{"compound": "amorphous indium zinc oxide (In:Zn = 1:1 in atomic ratio) with interstitial chlorine", "system": "charge -1, as a chloride ion, with Cl bonded to Zn at 2.33 Å, Zn at 2.48 Å, Zn at 2.48 Å, In at 2.90 Å", "method": "r2SCAN meta-GGA", "remark": "a learned potential made the glass", "ω_max of the defect (harmonic, host fixed) [cm-1]": 271, "q_Bader of that Cl [e]": -0.67}
{"compound": "one F atom replacing one O atom in amorphous In-Ga-Zn oxide (In:Ga:Zn atomic ratio 2:2:1)", "system": "charge -1, as a fluoride ion, with two electrons trapped near it, with F bonded to Ga at 1.93 Å, Ga at 1.99 Å, In at 2.62 Å", "method": "r2SCAN meta-GGA", "remark": "a learned potential made the glass; in a larger cell the conduction band may take its electrons", "ω_max of the defect (harmonic, host fixed) [cm-1]": 427, "q_Bader of that F [e]": -0.80}
{"compound": "amorphous indium gallium oxide (In:Ga = 1:5 in atomic ratio) with interstitial fluorine", "system": "q = -1, fluoride, d(F–Ga) = 1.87 Å, 2.16 Å", "method": "r2SCAN meta-GGA", "remark": "a learned potential made the glass", "ω_max of the defect (harmonic, host fixed) [cm-1]": 484, "q_Bader of that F [e]": -0.80}
{"compound": "chlorine incorporated in place of oxygen in an amorphous InGaZnO4 network quenched at 3 kelvin per picosecond", "system": "charge -1, as a chloride ion, with two electrons trapped near it, with Cl bonded to In at 2.47 Å, Ga at 2.57 Å", "method": "r2SCAN meta-GGA", "remark": "a learned potential made the glass; the ion has left its site, so it's more like an interstitial near a neutral vacancy; in a larger cell the conduction band may take its electrons", "ω_max of the defect (harmonic, host fixed) [cm-1]": 284, "q_Bader of that Cl [e]": -0.67}
{"compound": "N on O's site in amorphous In-Ga-Zn oxide (In:Ga:Zn = 2:1:1)", "system": "charge -1, as a nitride ion, with N bonded to Ga at 1.87 Å, Ga at 1.92 Å, In at 2.14 Å, In at 2.31 Å", "method": "r2SCAN meta-GGA", "remark": "a learned potential made the glass", "ω_max of the defect (harmonic, host fixed) [cm-1]": 724, "q_Bader of that N [e]": -1.60}
{"compound": "amorphous indium zinc oxide (In:Zn = 1:2 in atomic ratio) with interstitial fluorine", "system": "charge -1, as a fluoride ion, with F bonded to In at 2.21 Å, In at 2.26 Å, Zn at 2.28 Å", "method": "r2SCAN meta-GGA", "remark": "a learned potential made the glass", "ω_max of the defect (harmonic, host fixed) [cm-1]": 329, "q_Bader of that F [e]": -0.81}
{"compound": "one Cl atom replacing one O atom in amorphous In-Ga-Zn oxide (In:Ga:Zn atomic ratio 4:2:3)", "system": "charge -1, as a chloride ion, with two electrons trapped near it, with Cl bonded to In at 2.51 Å, In at 2.53 Å", "method": "r2SCAN meta-GGA", "remark": "a learned potential made the glass; in a larger cell the conduction band may take its electrons", "ω_max of the defect (harmonic, host fixed) [cm-1]": 266, "q_Bader of that Cl [e]": -0.64}
{"compound": "amorphous indium gallium zinc oxide (In:Ga:Zn = 1:3:6 in atomic ratio) with interstitial oxygen", "system": "charge -2, as an oxide ion, with O bonded to Ga at 1.89 Å, Zn at 1.96 Å, Ga at 1.98 Å, Zn at 2.26 Å", "method": "r2SCAN meta-GGA", "remark": "a learned potential made the glass", "ω_max of the defect (harmonic, host fixed) [cm-1]": 576, "q_Bader of that O [e]": -1.32}
{"compound": "amorphous gallium zinc oxide (Ga:Zn = 5:1 in atomic ratio) with interstitial oxygen", "system": "charge -2, as an oxide ion, with O bonded to Ga at 1.85 Å, Ga at 1.89 Å, Ga at 1.94 Å", "method": "r2SCAN meta-GGA", "remark": "a learned potential made the glass", "ω_max of the defect (harmonic, host fixed) [cm-1]": 699, "q_Bader of that O [e]": -1.34}
{"compound": "amorphous indium gallium zinc oxide (In:Ga:Zn = 1:1:2 in atomic ratio) with interstitial fluorine", "system": "q = -1, fluoride, d(F–In) = 2.14 Å, 2.17 Å", "method": "r2SCAN meta-GGA", "remark": "a learned potential made the glass", "ω_max of the defect (harmonic, host fixed) [cm-1]": 381, "q_Bader of that F [e]": -0.79}
{"compound": "amorphous gallium zinc oxide (Ga:Zn = 1:5 in atomic ratio) with interstitial chlorine", "system": "charge -1, as a chloride ion, with Cl bonded to Zn at 2.25 Å, Zn at 2.62 Å", "method": "r2SCAN meta-GGA", "remark": "a learned potential made the glass", "ω_max of the defect (harmonic, host fixed) [cm-1]": 264, "q_Bader of that Cl [e]": -0.66}
{"compound": "interstitial F in amorphous In-Ga oxide (In:Ga = 1:2)", "system": "charge -1, as a fluoride ion, with F bonded to Ga at 1.91 Å, Ga at 2.29 Å", "method": "r2SCAN meta-GGA", "remark": "a learned potential made the glass", "ω_max of the defect (harmonic, host fixed) [cm-1]": 385, "q_Bader of that F [e]": -0.80}
{"compound": "interstitial Cl in amorphous In-Zn oxide (In:Zn = 1:5)", "system": "charge -1, as a chloride ion, with Cl bonded to Zn at 2.35 Å, Zn at 2.52 Å, Zn at 2.61 Å", "method": "r2SCAN meta-GGA", "remark": "a learned potential made the glass", "ω_max of the defect (harmonic, host fixed) [cm-1]": 254, "q_Bader of that Cl [e]": -0.69}
{"compound": "amorphous indium gallium zinc oxide (In:Ga:Zn = 2:1:2 in atomic ratio) with interstitial chlorine", "system": "charge -1, as a chloride ion, with Cl bonded to Zn at 2.45 Å, In at 2.58 Å, Zn at 2.63 Å, In at 2.76 Å", "method": "r2SCAN meta-GGA", "remark": "a learned potential made the glass", "ω_max of the defect (harmonic, host fixed) [cm-1]": 274, "q_Bader of that Cl [e]": -0.70}
{"compound": "amorphous indium gallium zinc oxide (In:Ga:Zn = 3:2:1 in atomic ratio) with interstitial oxygen", "system": "charge -2, as an oxide ion, with O bonded to Ga at 1.87 Å, Zn at 1.96 Å, In at 2.12 Å", "method": "r2SCAN meta-GGA", "remark": "a learned potential made the glass", "ω_max of the defect (harmonic, host fixed) [cm-1]": 577, "q_Bader of that O [e]": -1.28}
{"compound": "one Cl atom replacing one O atom in amorphous In-Ga-Zn oxide (In:Ga:Zn atomic ratio 1:4:1)", "system": "charge +1, as a chloride ion, with Cl bonded to Zn at 2.43 Å, Ga at 2.54 Å, In at 2.76 Å", "method": "r2SCAN meta-GGA", "remark": "a learned potential made the glass", "ω_max of the defect (harmonic, host fixed) [cm-1]": 232, "q_Bader of that Cl [e]": -0.67}